Simulation summary

VPtTe4 in P2/m, +2.4% biaxial strain in the (001) plane by MACE-MPA-0 (machine-learned potential) -> volume 27.9 Å³/atom
rutile FeF₂, +1% uniaxial strain parallel to [100] by r2SCAN0 -> calculated band gap 4.65 eV
CsCl-type RuSi in Pm-3m, no. 221, +2.4% [001]/[110] shear strain by PET-OMat-S (machine-learned potential) -> energy relative to the unstrained cell 1.984 meV/atom, shear stress 2.101 GPa
W₂IrPt in Pmm2, no. 25 by PET-MAD-S 1.6 (machine-learned potential) -> formation energy -0.30 eV/atom
NaLi₂Sc₃N₃Cl₃ in Cm, no. 8, biaxial ε∥ = -1.2%, (010) plane by DFT (PBEsol) -> lattice constant a 5.688 Å, lattice constant b 10.03 Å, lattice constant c 6.347 Å, density 3.077 g/cm³, mean distance to the nearest neighbour 2.266 Å, shortest distance from Li to its first shell of neighbours 2.200 Å
W₂Mo₂S₇Se, nanosheet, in-plane εxx = εyy = +1% by HSE06 hybrid DFT (remark: doubtful) -> electron affinity 4.01 eV
Ga₄Al₃N₄As₃ in Cm, no. 8 by DFT (PBEsol) -> volume 15.1 Å³/atom
Sb₃AlAs₄ in Pmm2, no. 25 by DFT (PBE) (remark: without LO-TO splitting) -> highest zone-center phonon frequency 284 cm-1